DFT results

HfCu₆Al intermetallic (#25) by DFT-r2SCAN => interband imaginary permittivity ε″ at 0.5 eV 73, interband imaginary permittivity ε″ at 0.75 eV 45, interband imaginary permittivity ε″ at 1 eV 43, interband imaginary permittivity ε″ at 1.25 eV 42, interband imaginary permittivity ε″ at 1.5 eV 29, interband imaginary permittivity ε″ at 2 eV 20
ZnGe₂VO₆ (#14) by DFT-HSE06 => computed bandgap energy 1.0 eV